First-principles data

r2SCAN run on HgZn2Se3 in Imm2 finished: shear modulus G = 23 GPa, Young's modulus = 62 GPa
r²SCAN+rVV10 run on tetragonal TlAlF4 in P4/mbm, tetragonal finished: shear modulus G = 36 GPa, Young's modulus = 90 GPa